Computed values

Task: estimate the GGA-PBEsol result for Ru2GeSi in #225.
Answer: ΔHf -0.5 eV/atom

Q: What does BLYP give for BaPtAuBi2 in #11 (remark: doubtful: it includes the strain energy of another functional's geometry)?
A: The ΔHf is -0.6 eV/atom.

Task: estimate the GGA-PBEsol result for In substituting for Al in Mg3Pt3Al2 in P63/mcm (1 in 8).
Answer: density of electronic states g(E) within roughly 0.4 eV on either side of the Fermi level 0.369 states/eV per atom

Q: What does HSE give for Sn_As (site 1 of 2) in Al3As2Sb in #186 (1 in 16) (remark: doubtful: the k-mesh, or the interpolation on it, may be too coarse)?
A: The M_tot per cell is 0.000 μB and the maximum atom-resolved spin moment is 0.000 μB.

Task: estimate the PET-OMat-S (machine-learned potential) result for Al substituting for Ga in Zr2PdNiCu2Ga2 in P-4m2 (1 in 8).
Answer: substitution energy E_sub -0.3 eV

Q: What does LAK give for substitutional vanadium on the titanium site in half-Heusler TiPtGe (1 in 8) (remark: doubtful: it includes the strain energy of another functional's geometry)?
A: The substitution energy E_sub is 1.6 eV.

Task: estimate the r²SCAN result for Hg_Ga (6-fold site) in α-Ga4GeO8 (1 in 8).
Answer: M_tot per cell 1 μB and maximum atom-resolved spin moment 0.265 μB

Q: What does r2SCAN+SOC give for the (100) LaIr2B2C surface in #139 (7.7 Å film)?
A: The workfunction is 4.1 eV.

Q: What does r2SCAN+rVV10 give for a two-dimensional crystal of ZrSnPtS6 in #8 (1 layer)?
A: The ΔHf is -0.9 eV/atom.

Task: estimate the HISS result for Pt_Ni in Hf3Fe2Ni in #123 (1 in 4) (remark: doubtful: the average over energy may be far from the value at the Fermi level itself, and can even change the other way).
Answer: density of electronic states g(E) within roughly 0.4 eV on either side of the Fermi level 0.367 states/eV per atom

Q: What does r²SCAN give for Ba3Ti2O6 in #139?
A: The density of electronic states g(E) within roughly 0.4 eV on either side of the Fermi level is 0.387 states/eV per atom.

Q: What does r²SCAN give for the (001) Pd2Cu surface in #139 (11.0 Å film) (remark: doubtful)?
A: The density of electronic states g(E) within roughly 0.2 eV on either side of the Fermi level is 1.111 states/eV per atom.

Task: estimate the GGA-PBEsol result for V_Pt^0 in SrPtIn4 in #11 (24-atom cell).
Answer: mean outward relaxation of the nearest neighbours around the defect -0.107 Å and maximum change in position of a host atom 0.424 Å

Q: What does PBEsol+DMFT give for the (100) CaNiPN surface in #129 (7.2 Å film)?
A: The largest long-lived d-shell local moment in the paramagnetic state is 0.035 μB, the maximum instantaneous local moment of a d shell is 0.768 μB and the effective mass enhancement is 1.026.

Task: estimate the HSE result for V_In^0 (site 5 of 5) in In5Al3As8 in #6 (32-atom cell).
Answer: calculated largest eigenvalue gap in the neighborhood of the Fermi level 0.855 eV and calculated energy separation between the highest filled and lowest empty states 0.000 eV

Task: estimate the MVS result for Mo6CoRh in #200.
Answer: density of electronic states g(E) within roughly 0.4 eV on either side of the Fermi level 0.989 states/eV per atom, spin polarization P close to the Fermi level -10.38 % and maximum atom-resolved spin moment 1.922 μB

Q: What does GGA-PBEsol give for Co_Cu in Pd7Cu in #225 (1 in 4)?
A: The cell parameter a is 7.690 Å, the average distance from the dopant site to its 12 nearest neighbors is 2.708 Å and the relative change in volume per atom is -0.004 %.

Task: estimate the r2SCAN+rVV10 result for Co substituting for Pt in PtAgCu2 in R-3m (25% Co).
Answer: density of electronic states g(E) within roughly 0.4 eV on either side of the Fermi level 0.385 states/eV per atom, spin polarization P close to the Fermi level -15.69 %, M_tot per cell 1.815 μB and maximum atom-resolved spin moment 2.033 μB

Task: estimate the HSE result for the (001) CoGeTe surface in #61 (11.0 Å film).
Answer: mean nearest-neighbor separation 2.381 Å, film thickness measured between the outermost atomic centers 9.424 Å and smallest interatomic separation 2.269 Å

Task: estimate the r²SCAN result for Sr2MgAg4Ga3 in P-4m2.
Answer: density of electronic states g(E) within roughly 0.4 eV on either side of the Fermi level 0.487 states/eV per atom

Task: estimate the r²SCAN result for Bi_Ge (site 1 of 2) in YGe2NbO8 in #119 (1 in 6) (remark: doubtful).
Answer: substitution energy E_sub 4.6 eV

In the lab, bulk RuP4 (r, CdP4 type, P21/c) shows a band gap of 0.38 eV (powder, 300 to 500 K, thermal gap, twice the resistivity activation energy, resistivity vs temperature).
Q: What does HSE give for the (010) alpha-RuP4 surface (9.3 Å film)?
A: The calculated band gap is 1.1 eV.

Q: What does r2SCAN+rVV10 give for the (001) LiMgCl2Br surface in #11 (9.0 Å film)?
A: The CBM depth below vacuum is 2.6 eV.

Task: estimate the r²SCAN result for Bi_Sb in K2Pb2AsSb in #156 (1 in 4).
Answer: cell parameter a 4.467 Å, c-axis length 12.51 Å, average distance from the dopant site to its 3 nearest neighbors 3.030 Å and relative change in volume per atom 0.580 %